Computed values

[HSE12s] YRe4Si2(001) surface (space group P42/mnm), 6.2 Å thick: theoretical band gap = 0.0 eV
[HISS+SOC] Sc2O, (101) film, about 12 Å thick: theoretical band gap = 0.0 eV